Calculated properties

When a Se(i) center in zinc-blende ZnSe (charge 0, atom: Se with 1 Se at 2.33 Å and 2 Zn at 2.37 to 2.47 Å, part of the defect) is calculated with HSE06 ΔSCF on r2SCAN geometries (remark: such values missed their lab check, which had only other elements), the Se 3d BE shift vs. pristine crystal is -0.20 eV.